First-principles data

compound  system  functional  remark  result
low-density a-InGaZnO4 (ρ = 5.24 g/cm³)  In atom (bonded to 5 O at 2.06 to 2.27 Å) (the lower in coupling of 2 such), defect-free, melt-quenched sample 5  r2SCAN with semicore states  such values missed their lab check, which had only other elements; a learned potential made the glass  nuclear quadrupole interaction constant C_Q(¹¹⁵In) 118 MHz
SiMe3Cl adsorbed on bare Cu2O(111)  coverage 0.81 per nm², intact  r2SCAN+rVV10  not checked against measurements; at best metastable, as a reacted form is lower in r2SCAN+rVV10  adsorbate binding energy E_b (more negative = stronger binding) -1.04 eV
amorphous multicomponent oxide with In, Ga and Zn cations in a mole ratio of 1:1:2  In atom (bonded to 6 O; 2.82 Å from the defect) at interstitial H (charge -1; as a hydroxyl; nearest metals Ga at 2.3 Å, Zn at 2.4 Å, Zn at 2.5 Å, Ga at 2.6 Å and In at 2.8 Å)  r²SCAN  such values missed their lab check, which had only other elements; a learned potential made the glass; metals trap two of the electrons, and in HSE06 such forms are almost never as stable as charge +1; includes a lasting rearrangement of the glass; the sign means little, as η is near 1  nuclear quadrupole interaction constant C_Q(¹¹⁵In) -179 MHz; η_Q 0.96
hydroxylated monoclinic HfO2 (-111) facet with 2.3 terminal OH and 2.3 μ-OH groups per nm²  C atom (bonded to 2 H and 2 C; C-C 1.53 to 1.54 Å) of intact adsorbed BuPO3H2, adsorbed at a surface density of 0.76 × 10¹⁴ per cm²  PBEsol ΔSCF on r2SCAN+rVV10 geometries  its lab check passed, but had no case like this; at best metastable, as a reacted form is lower  C 1s core-electron binding energy (CEBE) from the adsorbate-free substrate's vacuum level on a scale anchored to one measured line 290.15 eV